Simulation summary

Pb2SrBr6 (C2/m)
functional: r2SCAN+rVV10 shifted to the HSE06 gap
refractive index at long wavelengths: 2.06
electronic permittivity: 4.24
refractive index at 589 nm: 2.14
birefringence at long wavelengths: 0.039
birefringence at 589 nm: 0.043
Abbe number: 18

Hf2ON2 (P1)
functional: r2SCAN shifted to the HSE06 gap
refractive index at long wavelengths: 2.48
electronic permittivity: 6.16
refractive index at 589 nm: 2.58
birefringence at long wavelengths: 0.018
birefringence at 589 nm: 0.020
Abbe number: 20

KV5Se8 (Cm)
functional: r2SCAN shifted to the HSE06 gap
refractive index at long wavelengths: 3.60
electronic permittivity: 12.9
refractive index at 589 nm: 3.06
birefringence at long wavelengths: 0.168
birefringence at 589 nm: 0.340
onset of direct absorption at 1 per μm: 0.92 eV

DyFeTeO6 (P-31c)
functional: r2SCAN+U shifted to the HSE06 gap
refractive index at long wavelengths: 1.95
electronic permittivity: 3.80
refractive index at 589 nm: 1.99
birefringence at long wavelengths: 0.078
birefringence at 589 nm: 0.088
Abbe number: 30

IrSr4O6 (R-3c)
functional: r2SCAN shifted to the HSE06 gap
refractive index at long wavelengths: 2.30
electronic permittivity: 5.27
refractive index at 589 nm: 1.42
birefringence at long wavelengths: 0.273
birefringence at 589 nm: 0.941
onset of direct absorption at 1 per μm: 1.45 eV

Ba2MgTe3 (Pnma)
functional: r2SCAN+rVV10 shifted to the HSE06 gap
refractive index at long wavelengths: 2.42
electronic permittivity: 5.86
refractive index at 589 nm: 2.61
birefringence at long wavelengths: 0.009
birefringence at 589 nm: 0.019
onset of direct absorption at 1 per μm: 2.72 eV

MgLaPH2 (P4mm)
functional: r2SCAN shifted to the HSE06 gap
refractive index at long wavelengths: 2.77
electronic permittivity: 7.65
refractive index at 589 nm: 3.31
birefringence at long wavelengths: 0.403
birefringence at 589 nm: 0.760
onset of direct absorption at 1 per μm: 1.91 eV

PtFeLiO4 (Imma)
functional: r2SCAN+U shifted to the HSE06 gap
refractive index at long wavelengths: 2.24
electronic permittivity: 5.00
refractive index at 589 nm: 2.33
birefringence at long wavelengths: 0.118
birefringence at 589 nm: 0.122
onset of direct absorption at 1 per μm: 2.85 eV

Al3Na7O8 (P-1)
functional: r2SCAN shifted to the HSE06 gap
refractive index at long wavelengths: 1.56
electronic permittivity: 2.44
refractive index at 589 nm: 1.58
birefringence at long wavelengths: 0.003
birefringence at 589 nm: 0.003
Abbe number: 40

PaCoPbO5 (C2/c)
functional: r2SCAN+U shifted to the HSE06 gap
refractive index at long wavelengths: 2.17
electronic permittivity: 4.70
refractive index at 589 nm: 2.26
birefringence at long wavelengths: 0.121
birefringence at 589 nm: 0.135
Abbe number: 14

NiCs2Te2 (Immm)
functional: r2SCAN+rVV10 shifted to the HSE06 gap
refractive index at long wavelengths: 2.39
electronic permittivity: 5.73
refractive index at 589 nm: 2.66
birefringence at long wavelengths: 0.590
birefringence at 589 nm: 0.919
onset of direct absorption at 1 per μm: 2.48 eV

Cs2NpSe3 (C2/m)
functional: r2SCAN+rVV10 shifted to the HSE06 gap
refractive index at long wavelengths: 2.26
electronic permittivity: 5.12
refractive index at 589 nm: 2.64
birefringence at long wavelengths: 0.130
birefringence at 589 nm: 0.419
onset of direct absorption at 1 per μm: 2.11 eV